First-principles data

Crystal & System & Method & Remark & Lower limit of log10 of the uptake rate on W(110) over that on Si3N4 (550 °C) & Upper limit of log10 of the uptake rate on W(110) over that on Si3N4 (550 °C) \\
\hline
bare W(110) versus amorphous Si3N4 with surface densities of 4.3 nm⁻² NH2 and 4.3 nm⁻² NH & initial uptake of MoCl5 after the inhibitor C6H6 (100 Pa; a layer with a one-molecule gap in each cell wherever it stays), precursor at 10 Pa & transition-state theory on rev-vdW-DF2//r²SCAN+rVV10 (no better than guessing on published processes) & this method missed its lab check on sticking probabilities; first steps on ideal surfaces, not a film's selectivity; one patch of a glass that a learned potential made; the limits are for a further step that takes 1 s or no time; the slab has a lower form; this approach missed its lab check on selectivity; uptake on Si3N4 may be too high; uptake on W(110) may be too high & 0.4 & 1.4 \\